First-principles data

Sr(AsF6)F [P-1], electrons
functional: HSE06 with spin–orbit coupling
Seebeck coefficient α for a doping density of 1e+18/cm³ at room temperature: -482 μV/K
Seebeck coefficient α for a doping density of 1e+19/cm³ at room temperature: -287 μV/K
Seebeck coefficient α for a doping density of 1e+20/cm³ at room temperature: -116 μV/K
Seebeck coefficient α for a doping density of 1e+21/cm³ at room temperature: -30 μV/K

C14H28N2O12Zn [P-1], holes in the valence band
functional: r2SCAN with spin–orbit coupling
remark: The holes are so heavy that they may hop rather than move in bands, which the calculation assumes
Seebeck coefficient α for a doping density of 1e+18/cm³ at room temperature: 719 μV/K
Seebeck coefficient α for a doping density of 1e+19/cm³ at room temperature: 520 μV/K
Seebeck coefficient α for a doping density of 1e+20/cm³ at room temperature: 321 μV/K
Seebeck coefficient α for a doping density of 1e+21/cm³ at room temperature: 109 μV/K

AgRb2PS4 [P-1], holes in the valence band
functional: HSE06 with spin–orbit coupling
Seebeck coefficient α for a doping density of 1e+18/cm³ at room temperature: 656 μV/K
Seebeck coefficient α for a doping density of 1e+19/cm³ at room temperature: 458 μV/K
Seebeck coefficient α for a doping density of 1e+20/cm³ at room temperature: 268 μV/K
Seebeck coefficient α for a doping density of 1e+21/cm³ at room temperature: 103 μV/K

BiSiTe3 [P-31m], conduction electrons
functional: HSE06 with spin–orbit coupling
Seebeck coefficient α for a doping density of 1e+18/cm³ at room temperature: -255 μV/K
Seebeck coefficient α for a doping density of 1e+19/cm³ at room temperature: -103 μV/K
Seebeck coefficient α for a doping density of 1e+20/cm³ at room temperature: -41 μV/K

davidlloydite (Zn3(AsO4)2·4H2O), conduction electrons
functional: r2SCAN with spin–orbit coupling
Seebeck coefficient α for a doping density of 1e+18/cm³ at room temperature: -384 μV/K
Seebeck coefficient α for a doping density of 1e+19/cm³ at room temperature: -196 μV/K
Seebeck coefficient α for a doping density of 1e+20/cm³ at room temperature: -60 μV/K

Mg4B6O13 [I-43m], holes in the valence band
functional: HSE06 with spin–orbit coupling
remark: The holes are so heavy that they may hop rather than move in bands, which the calculation assumes
Seebeck coefficient α for a doping density of 1e+18/cm³ at room temperature: 822 μV/K
Seebeck coefficient α for a doping density of 1e+19/cm³ at room temperature: 623 μV/K
Seebeck coefficient α for a doping density of 1e+20/cm³ at room temperature: 425 μV/K
Seebeck coefficient α for a doping density of 1e+21/cm³ at room temperature: 227 μV/K

SnZnAs2 [P-4m2], holes in the valence band
functional: HSE06 with spin–orbit coupling
Seebeck coefficient α for a doping density of 1e+18/cm³ at room temperature: 342 μV/K
Seebeck coefficient α for a doping density of 1e+19/cm³ at room temperature: 196 μV/K
Seebeck coefficient α for a doping density of 1e+20/cm³ at room temperature: 94 μV/K
Seebeck coefficient α for a doping density of 1e+21/cm³ at room temperature: 34 μV/K

Te [R-3], electrons
functional: r2SCAN with spin–orbit coupling
remark: The undoped crystal's own electrons and holes change the coefficient by 10 μV/K or more up to 10¹⁸ per cm³ at 600 K and up to 10²⁰ at 900 K, and the second set's often at heavier doping and lower temperature too. Those values, of which some even have their sign reversed, hang on the gap, and on giving electrons and holes the same relaxation time. r2SCAN usually makes a gap too narrow. HSE06 gives these bands a gap of 0.77 eV
Seebeck coefficient α for a doping density of 1e+18/cm³ at room temperature: -510 μV/K
Seebeck coefficient α for a doping density of 1e+19/cm³ at room temperature: -318 μV/K
Seebeck coefficient α for a doping density of 1e+20/cm³ at room temperature: -165 μV/K
Seebeck coefficient α for a doping density of 1e+21/cm³ at room temperature: -72 μV/K

HfSr4O6 [R-3c], holes in the valence band
functional: r2SCAN with spin–orbit coupling
remark: The holes are so heavy that they may hop rather than move in bands, which the calculation assumes
Seebeck coefficient α for a doping density of 1e+18/cm³ at room temperature: 715 μV/K
Seebeck coefficient α for a doping density of 1e+19/cm³ at room temperature: 518 μV/K
Seebeck coefficient α for a doping density of 1e+20/cm³ at room temperature: 326 μV/K
Seebeck coefficient α for a doping density of 1e+21/cm³ at room temperature: 160 μV/K

Ti(CO3)2 [P21/c], holes
functional: r2SCAN with spin–orbit coupling
Seebeck coefficient α for a doping density of 1e+18/cm³ at room temperature: 642 μV/K
Seebeck coefficient α for a doping density of 1e+19/cm³ at room temperature: 446 μV/K
Seebeck coefficient α for a doping density of 1e+20/cm³ at room temperature: 266 μV/K
Seebeck coefficient α for a doping density of 1e+21/cm³ at room temperature: 142 μV/K

BiCa2SbO6 [R3], conduction electrons
functional: r2SCAN with spin–orbit coupling
Seebeck coefficient α for a doping density of 1e+18/cm³ at room temperature: -574 μV/K
Seebeck coefficient α for a doping density of 1e+19/cm³ at room temperature: -377 μV/K
Seebeck coefficient α for a doping density of 1e+20/cm³ at room temperature: -191 μV/K
Seebeck coefficient α for a doping density of 1e+21/cm³ at room temperature: -66 μV/K

NbCa7Si2N9 [P21/m], holes in the valence band
functional: HSE06 with spin–orbit coupling
Seebeck coefficient α for a doping density of 1e+18/cm³ at room temperature: 611 μV/K
Seebeck coefficient α for a doping density of 1e+19/cm³ at room temperature: 413 μV/K
Seebeck coefficient α for a doping density of 1e+20/cm³ at room temperature: 220 μV/K
Seebeck coefficient α for a doping density of 1e+21/cm³ at room temperature: 71 μV/K

Mo3Se4S2 [P3m1], holes in the valence band
functional: HSE06 with spin–orbit coupling
Seebeck coefficient α for a doping density of 1e+18/cm³ at room temperature: 565 μV/K
Seebeck coefficient α for a doping density of 1e+19/cm³ at room temperature: 367 μV/K
Seebeck coefficient α for a doping density of 1e+20/cm³ at room temperature: 175 μV/K
Seebeck coefficient α for a doping density of 1e+21/cm³ at room temperature: 39 μV/K

K2NiF4-type Ca2SiO4 [I4/mmm], conduction electrons
functional: r2SCAN with spin–orbit coupling
Seebeck coefficient α for a doping density of 1e+18/cm³ at room temperature: -434 μV/K
Seebeck coefficient α for a doping density of 1e+19/cm³ at room temperature: -241 μV/K
Seebeck coefficient α for a doping density of 1e+20/cm³ at room temperature: -85 μV/K

Sr2OI2 [Ibam], holes in the valence band
functional: r2SCAN with spin–orbit coupling
Seebeck coefficient α for a doping density of 1e+18/cm³ at room temperature: 527 μV/K
Seebeck coefficient α for a doping density of 1e+19/cm³ at room temperature: 334 μV/K
Seebeck coefficient α for a doping density of 1e+20/cm³ at room temperature: 175 μV/K
Seebeck coefficient α for a doping density of 1e+21/cm³ at room temperature: 86 μV/K

LT-NiMg2H4, holes in the valence band
functional: r2SCAN with spin–orbit coupling
Seebeck coefficient α for a doping density of 1e+18/cm³ at room temperature: 683 μV/K
Seebeck coefficient α for a doping density of 1e+19/cm³ at room temperature: 485 μV/K
Seebeck coefficient α for a doping density of 1e+20/cm³ at room temperature: 290 μV/K
Seebeck coefficient α for a doping density of 1e+21/cm³ at room temperature: 121 μV/K